Computed values

compound, symmetry, theory, formation energy from the elements [eV per atom]
AgAlGeS4, "I-4, tetragonal", HSE06, -0.66
YScCu2O2Se2, P4mm, r2SCAN, -2.10